Simulation summary

Cs$_{2}$Rh$_{2}$NiS$_{4}$(110) surface in Fmmm, d$_{slab}$ = 7.6 Å
functional: DFT (PBEsol)
mean distance to the nearest neighbour: 2.487 Å
distance between the film's outermost nuclei: 6.283 Å
shortest distance between two atoms: 2.173 Å

Ru$_{3}$Co$_{2}$Ni(11$\bar{2}$0) surface in P3m1, d$_{slab}$ = 3.9 Å
functional: DFT (PBEsol)
mean distance to the nearest neighbour: 2.361 Å
distance between the film's outermost nuclei: 2.480 Å
shortest distance between two atoms: 2.236 Å

Sc$_{2}$Zr$_{3}$C$_{4}$(110) surface in C2/m, d$_{slab}$ = 12.5 Å
functional: DFT (r2SCAN)
mean distance to the nearest neighbour: 2.191 Å
distance between the film's outermost nuclei: 11.70 Å
shortest distance between two atoms: 2.020 Å

Ru$_{2}$NiCu$_{5}$(11$\bar{2}$0) surface in P3m1, d$_{slab}$ = 5.1 Å
functional: DFT (PBEsol)
mean distance to the nearest neighbour: 2.433 Å
distance between the film's outermost nuclei: 3.633 Å
shortest distance between two atoms: 2.403 Å

EuGa$_{4}$(100) surface in I4/mmm, d$_{slab}$ = 4.3 Å
functional: DFT (PBEsol)
mean distance to the nearest neighbour: 2.719 Å
distance between the film's outermost nuclei: 2.585 Å
shortest distance between two atoms: 2.599 Å

YbOBr in P4/nmm, sheet, 3 layers
functional: r²SCAN+D3(BJ)
remark: doubtful
mean distance to the nearest neighbour: 2.501 Å
height between the outermost atoms: 22.49 Å
mean spacing of the layers: 8.437 Å

Ir$_{3}$Pt(110) surface in P4/mmm, d$_{slab}$ = 5.8 Å
functional: DFT (r2SCAN)
mean distance to the nearest neighbour: 2.654 Å
distance between the film's outermost nuclei: 3.821 Å
shortest distance between two atoms: 2.632 Å

ordered ZrSb$_{0.5}$As$_{0.25}$P$_{0.25}$(11$\bar{2}$0) surface in P$\bar{3}$m1, d$_{slab}$ = 3.8 Å
functional: DFT (PBEsol)
mean distance to the nearest neighbour: 2.632 Å
distance between the film's outermost nuclei: 3.188 Å
shortest distance between two atoms: 2.512 Å